DFT results

AgHg₂BSe₄ (space group I4̄, #82), (100) facet, 14.4 Å thick by HSE06 (remark: doubtful: it includes the strain energy of another functional's geometry) -> surface energy 0.39 J/m2
SrZnCl₄ (space group I4₁/a, #88), (001) facet, 10.7 Å thick by HSE06 -> electron affinity 2.66 eV